Calculated properties

In2CdO2Br4 in #14, (502) surface by r2SCAN+rVV10 => γ_surf 0.38 J/m2
FeCdMg30O32 in #123 by r2SCAN+U => crystallographic density D_x 3.86 g/cm³, ΔE vs. competing phases 18 meV/atom
W2TeI2 in #63, (100) surface by r2SCAN+rVV10 => γ_surf 0.12 J/m2
CrLu2O6 in #15 by hybrid DFT (HSE06) => calculated minimum direct band gap 2.05 eV